DFT results

Ir2Pt7 in P-31m by MS-PBEl => density of electronic states g(E) within roughly 0.2 eV on either side of the Fermi level 1.569 states/eV per atom
Ti3Mo2 in R-3m by MACE-MPA-0 (machine-learned potential) => E_f -0.11 eV/atom
1T-TiS2, +2% uniaxial strain along [0001] by sX-LDA => calculated minimum direct energy gap 1.085 eV
HfTi2Cr2N5 in R3m, -2.4% biaxial strain in the (10-10) plane by PBEsol => V/N 9.1 A^3/atom
Ti4PtAl5 in P4/mmm by PBEsol => E_f -0.53 eV/atom
Ir4As4TeS3 in R3 by MS-B86bl => electron band mass 0.61 m_0
HfNi7 in P-6m2 by r2SCAN => density of electronic states g(E) within roughly 0.2 eV on either side of the Fermi level 1.320 states/eV per atom, spin polarization near EF -72.02 %, largest local magnetic moment (spin contribution) 0.661 μ_B
Mg4ZrAg5 in P4/mmm by LDA => calculated band gap 0.00 eV